Computed values

HSE06 gives interstitial F neighboring a substitutional As impurity in c-silicon (charge +1, spin 1/2, about Cs symmetry, nucleus: Si with 4 Si at 2.34 to 2.36 Å, 5.51 Å from the atom with the most spin, mean of 2 alike) (remark: this charge is never the stable one; probably depends on the cell's size; the isotropic part lacks core polarization) a principal ²⁹Si hyperfine value (smallest in size) of -24.2 MHz, a principal ²⁹Si hyperfine value (middle in size) of -24.5 MHz and a principal ²⁹Si hyperfine value (largest in size) of -27.9 MHz.

HSE06 gives Sn incorporated on the Si sublattice in beta-silicon nitride (charge -1, spin 1/2, about Cs symmetry, nucleus: Si with 4 N at 1.71 to 1.73 Å, 5.88 Å from the atom with the most spin, mean of 2 alike) (remark: this charge is never the stable one; the isotropic part lacks core polarization) a principal ²⁹Si hyperfine value (smallest in size) of -6.50 MHz, a principal ²⁹Si hyperfine value (middle in size) of -6.58 MHz and a principal ²⁹Si hyperfine value (largest in size) of -7.48 MHz.

HSE06 gives interstitial C in 4H-silicon carbide (4H polytype, charge -1, spin 1/2, about Cs symmetry, nucleus: Si with 4 C at 1.78 to 1.90 Å, 1.78 Å from the atom with the most spin, the higher in isotropic coupling's size of 2 such) (remark: the isotropic part lacks core polarization) a principal ²⁹Si hyperfine value (smallest in size) of 34.0 MHz, a principal ²⁹Si hyperfine value (middle in size) of 34.2 MHz and a principal ²⁹Si hyperfine value (largest in size) of 36.5 MHz.

HSE06 gives B on Si's site next to P on Si's site in α-quartz SiO2 (space group P3221) (charge +1, spin 1/2, about C1 symmetry, nucleus: Si with 4 O at 1.59 to 1.67 Å, 1.67 Å from the atom with the most spin) (remark: the isotropic part lacks core polarization) a principal ²⁹Si hyperfine value (smallest in size) of 17.0 MHz, a principal ²⁹Si hyperfine value (middle in size) of 18.9 MHz and a principal ²⁹Si hyperfine value (largest in size) of 19.1 MHz.

HSE06 gives C incorporated on the N sublattice neighboring C incorporated on the N sublattice in sinoite (disilicon dinitride oxide) (charge +1, spin 1/2, about C1 symmetry, nucleus: Si with 1 O at 1.62 Å, 2 N at 1.71 to 1.72 Å and 1 C at 1.83 Å, 1.83 Å from the atom with the most spin) (remark: this charge is never the stable one; the isotropic part lacks core polarization) a principal ²⁹Si hyperfine value (smallest in size) of 24.6 MHz, a principal ²⁹Si hyperfine value (middle in size) of 27.1 MHz and a principal ²⁹Si hyperfine value (largest in size) of 29.0 MHz.

HSE06 gives a Si vacancy defect in zinc-blende SiGe (an ordered alloy, charge -3, spin 1/2, about C2v symmetry, nucleus: Si with 4 Ge at 2.41 to 2.47 Å, 2.47 Å from the atom with the most spin, mean of 2 alike) (remark: the isotropic part lacks core polarization) a principal ²⁹Si hyperfine value (smallest in size) of -47.8 MHz, a principal ²⁹Si hyperfine value (middle in size) of -49.8 MHz and a principal ²⁹Si hyperfine value (largest in size) of -70.4 MHz.

HSE06 gives Si on the Hf site in zircon-type hafnium silicate (charge +1, spin 1/2, about C1 symmetry, nucleus: Si with 5 O at 1.74 to 1.87 Å and 1 Si at 2.54 Å, part of the defect, 3.05 Å from the atom with the most spin) (remark: a lower, rearranged state exists; the isotropic part lacks core polarization) a principal ²⁹Si hyperfine value (smallest in size) of -0.04 MHz, a principal ²⁹Si hyperfine value (middle in size) of 1.05 MHz and a principal ²⁹Si hyperfine value (largest in size) of 1.24 MHz.